optB86b-vdW gives rhombohedral RbCd$_2$BO$_3$BrCl in R3 a mean atomic volume of 26.1 Å³ per atom. HSE03 gives rhombohedral YCl (yttrium monochloride) in R$\bar{3}$m a theoretical band gap of 0.00 eV. AM05 predicts that Ta2Cr3Mn in R-3m (on the lattice of Ta2V3Mn) has an electronic density of states near the Fermi level (within about 0.2 eV) of 1.618 states/eV per atom. MACE-MPA-0 (machine-learned potential) gives orthorhombic HfSn$_3$Zr$_4$C$_2$ in Fmmm a mean atomic volume of 19.8 Å³ per atom. r2SCAN predicts that YInGaAlN4 in Pm has a CBM effective mass of 0.22 m_e. r2SCAN predicts that trigonal BaRhSiO$_6$ in P312 has a lowest optical phonon frequency at Γ (imaginary shown as negative) of 92.76 cm^-1. r2SCAN gives monoclinic CsTlIn$_2$I$_4$ in P2/m (-0.5% strain applied along the [010] axis) a theoretical band gap of 2.27 eV. r2SCAN predicts that Rh2Zr3Cd in Fmmm has a crystal density of 7.655 g cm⁻³, a mean NN distance of 2.750 angstrom, an a-axis lattice constant of 6.156 angstrom, a cell length b of 9.082 angstrom, a cell length c of 9.185 angstrom and an average distance from the Zr site to its 10 nearest neighbors of 3.007 angstrom. rVV10 predicts that monoclinic Al$_4$S$_4$TeSe in Cm (ε$_{biax}$ = -4.5% in the (100) plane, all other strains zero) (remark: without LO-TO splitting) has a highest-frequency Γ mode without LO–TO splitting of 512 cm^-1. optPBE-vdW predicts that CrGaS3 in Cmc21 (remark: doubtful) has a directionally averaged hole effective mass (harmonic mean) of 1.956 m_e. PBEsol gives orthorhombic Mo$_4$Pt$_3$Rh in Cmm2 a lowest optical phonon frequency at Γ (imaginary shown as negative) of 108.9 cm^-1, a total EPC strength λ of 0.328 and an electron mean free path at room temperature of 8.940 nm. HSE06 gives tetragonal LaTeBr in P4/nmm a theoretical lowest direct bandgap of 1.178 eV. PBEsol predicts that orthorhombic HfTiVN$_3$ in Imm2 has a ΔE$_f$ of -1.61 eV/atom. LDA gives orthorhombic VRh in Cmmm (-0.8% strain applied along the [001] axis) an electronic density of states near the Fermi level (within about 0.2 eV) of 0.808 states/eV per atom, a mean Fermi speed of 2.863 10⁵ m/s, an energy difference ΔE with respect to the unstrained lattice of 1.083 meV atom⁻¹ and a uniaxial stress σ (positive in tension) of -2.937 GPa. HSE06 gives monoclinic Ti$_4$Co$_7$Ni in P2/m an electronic density of states near the Fermi level (within about 0.4 eV) of 0.880 states/eV per atom. r2SCAN gives GaInNAs in Pmn21 a mean atomic volume of 18.7 Å³ per atom. PET-OMat-S (machine-learned potential) predicts that Pt2CuAs in Fm-3m has a mean atomic volume of 15.1 Å³ per atom. N12 predicts that monoclinic Ca$_2$Co$_2$CSi in C2/m has a mean atomic volume of 16.4 Å³ per atom. r2SCAN predicts that rhombohedral Al$_2$PSb in R3m (at 4 GPa) has a ΔV/V$_0$ of -5.114 %. r2SCAN predicts that Sr2CAs2ClBr in Cm has a lowest optical phonon frequency at Γ (imaginary shown as negative) of 37.36 cm^-1. LDA gives orthorhombic BaSrO$_4$ in Cmmm (ε$_{biax}$ = -1% in the (100) plane) a mean atomic volume of 14.1 Å³ per atom. PBEsol predicts that orthorhombic CoIrGe$_2$ in Pmn2$_1$ (-1% strain applied along the [010] axis) has an electronic density of states near the Fermi level (within about 0.2 eV) of 0.785 states/eV per atom, an energy difference ΔE with respect to the unstrained lattice of 0.642 meV atom⁻¹ and a uniaxial stress σ (positive in tension) of -1.444 GPa. HSE06 predicts that RhNi2Mg3 in P4/mmm has a lowest optical phonon frequency at Γ (imaginary shown as negative) of 116.0 cm^-1. M06-SX predicts that monoclinic Pb$_2$ZnO$_2$Br$_2$ in C2/m (lattice parameters set to Pb$_2$ZnO$_2$I$_2$ values) has a theoretical lowest direct bandgap of 3.776 eV. r²SCAN+SOC predicts that trigonal Ga$_3$AsSb$_2$ in P3m1 (at 4 GPa) has an electronic density of states near the Fermi level (within about 0.2 eV) of 0.013 states/eV per atom. HSE06 gives orthorhombic Fr$_3$CsPt$_2$H$_4$ in Amm2 a ΔE$_f$ of -0.32 eV/atom. r²SCAN+SOC gives orthorhombic Ti$_2$V in Cmcm a theoretical band gap of 0.00 eV. r2SCAN gives rhombohedral NbZrCN in R3m an electronic density of states near the Fermi level (within about 0.2 eV) of 0.326 states/eV per atom, a mean Fermi speed of 6.708 10⁵ m/s, a Drude ħω_p (rms average over x, y and z) of 6.299 eV, an unscreened plasma energy in the basal plane of 6.873 eV, a c-axis Drude plasma frequency of 4.953 eV and a (ρλ)_avg over directions of 9.362 10⁻¹⁶ Ω m². RS-DDH predicts that orthorhombic Cs$_5$ClI$_4$ in Immm has a theoretical band gap of 6.44 eV. rSCAN gives hexagonal AlB$_2$ (aluminum diboride) in P6/mmm a mean atomic volume of 8.4 Å³ per atom. OFR2 predicts that cubic MgZrPdCu in F$\bar{4}$3m has an electronic density of states near the Fermi level (within about 0.2 eV) of 0.762 states/eV per atom and a mean Fermi speed of 4.082 10⁵ m/s. PBEsol gives rhombohedral NaTe in R3m (remark: without LO-TO splitting) a highest-frequency Γ mode without LO–TO splitting of 173 cm^-1.